DFT results

compound & space group & system & theory & result \\
\hline
ZnIr$_2$Sn$_2$ intermetallic & P$\bar{3}$m1 & - & PBEsol & heat of formation -0.2 eV atom⁻¹ \\
WPdPt intermetallic & Cmcm & biaxially strained by +1.2% in the (100) plane & HSEsol & DOS within ~0.2 eV of E$_F$ 0.472 states/eV per atom; total energy per atom referenced to zero strain 8.187 meV atom⁻¹; mean in-plane stress (negative in compression) 7.404 GPa \\